Calculated properties

r2SCAN + transition-state theory predicts that an O vacancy in amorphous In-Ga-Zn oxide (In:Ga:Zn = 2:1:1) (171-atom sample no. 3) (remark: a learned potential made the glass; not checked against measurements) has an activation energy of the defect's diffusivity (charge +2, 100 to 400 °C) of 1.33 eV and a log10 of the diffusivity's Arrhenius prefactor in cm²/s (charge +2, 100 to 400 °C) of -0.1.
HSE06 (relaxed in HSE06) + transition-state theory with r2SCAN prefactors gives an O vacancy in amorphous In2O3 (180-atom sample no. 1) (remark: a learned potential made the glass; not checked against measurements; corrected for the glass's own relaxation; a lower path may be missing) an activation energy of the defect's diffusivity (charge +2, 100 to 400 °C) of 0.85 eV and a log10 of the diffusivity's Arrhenius prefactor in cm²/s (charge +2, 100 to 400 °C) of -1.9.
HSE06 (relaxed in HSE06) + transition-state theory with r2SCAN prefactors predicts that H interstitial in amorphous In-Ga-O (In:Ga = 2:1) (180-atom supercell, sample 6) (remark: a learned potential made the glass; the activation energy is too high, to judge by measurements) has an activation energy of the defect's diffusivity (charge +1, 100 to 400 °C) of 1.41 eV and a log10 of the diffusivity's Arrhenius prefactor in cm²/s (charge +1, 100 to 400 °C) of -1.1.
HSE06 + transition-state theory with r2SCAN prefactors gives vacant O site in amorphous In–Ga–Zn oxide (In:Ga:Zn = 1:1:4) (average over samples) (remark: a learned potential made the glass; not checked against measurements) an activation energy of the defect's diffusivity (charge +2, 100 to 400 °C) of 1.54 eV.
HISS + transition-state theory with r2SCAN prefactors predicts that H interstitial in low-density amorphous InGaZnO4 (5.24 g/cm³) (168-atom supercell, sample 6) (remark: a learned potential made the glass; the activation energy is too high, to judge by measurements) has an activation energy of the defect's diffusivity (charge +1, 100 to 400 °C) of 1.48 eV and a log10 of the diffusivity's Arrhenius prefactor in cm²/s (charge +1, 100 to 400 °C) of -1.7.
HSE06 (relaxed in HSE06) + transition-state theory with r2SCAN prefactors gives H at an interstitial site in amorphous In-Ga-Zn oxide (In:Ga:Zn = 1:3:6 at. ratio) (154-atom supercell, sample 2) (remark: a learned potential made the glass; the activation energy is too high, to judge by measurements) an activation energy of the defect's diffusivity (charge +1, 100 to 400 °C) of 1.29 eV and a log10 of the diffusivity's Arrhenius prefactor in cm²/s (charge +1, 100 to 400 °C) of -0.6.
HSE06 (relaxed in HSE06) + transition-state theory with r2SCAN prefactors predicts that an O vacancy in amorphous In-Ga oxide (In:Ga = 1:5) (180-atom sample no. 2) (remark: a learned potential made the glass; not checked against measurements) has an activation energy of the defect's diffusivity (charge +2, 100 to 400 °C) of 1.53 eV and a log10 of the diffusivity's Arrhenius prefactor in cm²/s (charge +2, 100 to 400 °C) of -2.1.
DD-PBE0 + transition-state theory with r2SCAN prefactors predicts that H interstitial in amorphous Ga-Zn-O (Ga:Zn = 1:2) (156-atom supercell, sample 5) (remark: a learned potential made the glass; the activation energy is too high, to judge by measurements) has an activation energy of the defect's diffusivity (charge +1, 100 to 400 °C) of 1.39 eV and a log10 of the diffusivity's Arrhenius prefactor in cm²/s (charge +1, 100 to 400 °C) of -1.7.
DD-PBE0 + transition-state theory with r2SCAN prefactors gives oxygen vacancy in amorphous mixed In–Zn oxide, metal ratio In:Zn = 2:1 (168-atom supercell, sample 6) (remark: a learned potential made the glass; not checked against measurements) an activation energy of the defect's diffusivity (charge +2, 100 to 400 °C) of 0.90 eV and a log10 of the diffusivity's Arrhenius prefactor in cm²/s (charge +2, 100 to 400 °C) of -1.5.
DD-PBE0 + transition-state theory with r2SCAN prefactors predicts that H interstitial in amorphous In-Zn-O (In:Zn = 1:5) (150-atom supercell, sample 5) (remark: a learned potential made the glass; the activation energy is too high, to judge by measurements) has an activation energy of the defect's diffusivity (charge +1, 100 to 400 °C) of 1.24 eV and a log10 of the diffusivity's Arrhenius prefactor in cm²/s (charge +1, 100 to 400 °C) of -0.5.
HSE06 + transition-state theory with r2SCAN prefactors predicts that vacant O site in amorphous In–Ga–Zn oxide (In:Ga:Zn = 5:1:3) (168-atom supercell, sample 2) (remark: a learned potential made the glass; not checked against measurements; the highest saddle's energy is only estimated; corrected for the glass's own relaxation) has an activation energy of the defect's diffusivity (charge +2, 100 to 400 °C) of 1.15 eV and a log10 of the diffusivity's Arrhenius prefactor in cm²/s (charge +2, 100 to 400 °C) of -2.5.
r2SCAN + transition-state theory gives H interstitial in amorphous In-Zn-O (In:Zn = 1:2) (156-atom supercell, sample 4) (remark: a learned potential made the glass; the activation energy is too high, to judge by measurements) an activation energy of the defect's diffusivity (charge +1, 100 to 400 °C) of 1.11 eV and a log10 of the diffusivity's Arrhenius prefactor in cm²/s (charge +1, 100 to 400 °C) of -1.6.
r2SCAN + transition-state theory gives H at an interstitial site in amorphous In-Ga-Zn oxide (In:Ga:Zn = 1:4:1 at. ratio) (average over samples) (remark: a learned potential made the glass; the activation energy is too high, to judge by measurements) an activation energy of the defect's diffusivity (charge +1, 100 to 400 °C) of 1.37 eV.
HISS + transition-state theory with r2SCAN prefactors predicts that H interstitial in amorphous In-Ga-O (In:Ga = 3:1) (180-atom supercell, sample 1) (remark: a learned potential made the glass; the activation energy is too high, to judge by measurements; the highest saddle's energy is only estimated) has an activation energy of the defect's diffusivity (charge +1, 100 to 400 °C) of 1.33 eV and a log10 of the diffusivity's Arrhenius prefactor in cm²/s (charge +1, 100 to 400 °C) of -0.9.
r2SCAN + transition-state theory predicts that H interstitial in amorphous In-Ga-O (In:Ga = 1:1) (180-atom supercell, sample 6) (remark: a learned potential made the glass; the activation energy is too high, to judge by measurements) has an activation energy of the defect's diffusivity (charge +1, 100 to 400 °C) of 1.40 eV and a log10 of the diffusivity's Arrhenius prefactor in cm²/s (charge +1, 100 to 400 °C) of -0.9.
r2SCAN + transition-state theory gives H at an interstitial site in amorphous In-Ga-Zn oxide (In:Ga:Zn = 3:1:2 at. ratio) (168-atom supercell, sample 5) (remark: a learned potential made the glass; the activation energy is too high, to judge by measurements) an activation energy of the defect's diffusivity (charge +1, 100 to 400 °C) of 1.11 eV and a log10 of the diffusivity's Arrhenius prefactor in cm²/s (charge +1, 100 to 400 °C) of -1.6.
HISS + transition-state theory with r2SCAN prefactors predicts that H at an interstitial site in amorphous In-Ga-Zn oxide (In:Ga:Zn = 3:1:1 at. ratio) (168-atom supercell, sample 8) (remark: a learned potential made the glass; the activation energy is too high, to judge by measurements; the highest saddle's energy is only estimated) has an activation energy of the defect's diffusivity (charge +1, 100 to 400 °C) of 1.59 eV and a log10 of the diffusivity's Arrhenius prefactor in cm²/s (charge +1, 100 to 400 °C) of -0.1.
HISS + transition-state theory with r2SCAN prefactors predicts that H at an interstitial site in amorphous In-Ga-Zn oxide (In:Ga:Zn = 1:1:2 at. ratio) (162-atom supercell, sample 5) (remark: a learned potential made the glass; the activation energy is too high, to judge by measurements) has an activation energy of the defect's diffusivity (charge +1, 100 to 400 °C) of 1.32 eV and a log10 of the diffusivity's Arrhenius prefactor in cm²/s (charge +1, 100 to 400 °C) of -1.4.
HSE06 (relaxed in HSE06) + transition-state theory with r2SCAN prefactors gives an O vacancy in amorphous In-Ga-Zn oxide (In:Ga:Zn = 4:2:3) (168-atom sample no. 4) (remark: a learned potential made the glass; not checked against measurements) an activation energy of the defect's diffusivity (charge +2, 100 to 400 °C) of 1.22 eV and a log10 of the diffusivity's Arrhenius prefactor in cm²/s (charge +2, 100 to 400 °C) of -2.2.
HSE06 + transition-state theory with r2SCAN prefactors predicts that H at an interstitial site in amorphous In-Ga-Zn oxide (In:Ga:Zn = 4:1:1 at. ratio) (174-atom supercell, sample 4) (remark: a learned potential made the glass; the activation energy is too high, to judge by measurements) has an activation energy of the defect's diffusivity (charge +1, 100 to 400 °C) of 1.39 eV and a log10 of the diffusivity's Arrhenius prefactor in cm²/s (charge +1, 100 to 400 °C) of -0.8.
HISS + transition-state theory with r2SCAN prefactors gives H interstitial in amorphous Ga-Zn-O (Ga:Zn = 1:5) (150-atom supercell, sample 6) (remark: a learned potential made the glass; the activation energy is too high, to judge by measurements) an activation energy of the defect's diffusivity (charge +1, 100 to 400 °C) of 1.51 eV and a log10 of the diffusivity's Arrhenius prefactor in cm²/s (charge +1, 100 to 400 °C) of -1.5.
DD-PBE0 + transition-state theory with r2SCAN prefactors gives interstitial H in amorphous In-Ga-Zn oxide (In:Ga:Zn = 1:3:2) (mean over samples) (remark: a learned potential made the glass; the activation energy is too high, to judge by measurements) an activation energy of the defect's diffusivity (charge +1, 100 to 400 °C) of 1.33 eV.
DD-PBE0 + transition-state theory with r2SCAN prefactors gives H interstitial in amorphous Ga-Zn-O (Ga:Zn = 1:1) (average over samples) (remark: a learned potential made the glass; the activation energy is too high, to judge by measurements) an activation energy of the defect's diffusivity (charge +1, 100 to 400 °C) of 1.24 eV.
DD-PBE0 + transition-state theory with r2SCAN prefactors gives H at an interstitial site in amorphous In-Ga-Zn oxide (In:Ga:Zn = 1:2:1 at. ratio) (171-atom supercell, sample 8) (remark: a learned potential made the glass; the activation energy is too high, to judge by measurements) an activation energy of the defect's diffusivity (charge +1, 100 to 400 °C) of 1.69 eV and a log10 of the diffusivity's Arrhenius prefactor in cm²/s (charge +1, 100 to 400 °C) of -0.8.
HISS + transition-state theory with r2SCAN prefactors gives vacant O site in amorphous In–Ga–Zn oxide (In:Ga:Zn = 10:1:1) (average over samples) (remark: a learned potential made the glass; not checked against measurements) an activation energy of the defect's diffusivity (charge +2, 100 to 400 °C) of 1.40 eV.
r2SCAN + transition-state theory gives vacant O site in amorphous In–Ga–Zn oxide (In:Ga:Zn = 2:1:3) (162-atom supercell, sample 4) (remark: a learned potential made the glass; not checked against measurements; corrected for the glass's own relaxation) an activation energy of the defect's diffusivity (charge +2, 100 to 400 °C) of 1.45 eV and a log10 of the diffusivity's Arrhenius prefactor in cm²/s (charge +2, 100 to 400 °C) of -0.7.
DD-PBE0 + transition-state theory with r2SCAN prefactors gives an O vacancy in amorphous In-Ga oxide (In:Ga = 1:2) (180-atom sample no. 5) (remark: a learned potential made the glass; not checked against measurements; the highest saddle's energy is only estimated) an activation energy of the defect's diffusivity (charge +2, 100 to 400 °C) of 1.18 eV and a log10 of the diffusivity's Arrhenius prefactor in cm²/s (charge +2, 100 to 400 °C) of -1.8.
HSE06 (relaxed in HSE06) + transition-state theory with r2SCAN prefactors gives oxygen vacancy in amorphous mixed Ga–Zn oxide, metal ratio Ga:Zn = 2:1 (168-atom supercell, sample 5) (remark: a learned potential made the glass; not checked against measurements; a lower path may be missing) an activation energy of the defect's diffusivity (charge +2, 100 to 400 °C) of 1.35 eV and a log10 of the diffusivity's Arrhenius prefactor in cm²/s (charge +2, 100 to 400 °C) of -3.0.
HSE06 + transition-state theory with r2SCAN prefactors predicts that oxygen vacancy in amorphous mixed Ga–Zn oxide, metal ratio Ga:Zn = 5:1 (174-atom supercell, sample 4) (remark: a learned potential made the glass; not checked against measurements) has an activation energy of the defect's diffusivity (charge +2, 100 to 400 °C) of 1.42 eV and a log10 of the diffusivity's Arrhenius prefactor in cm²/s (charge +2, 100 to 400 °C) of -1.6.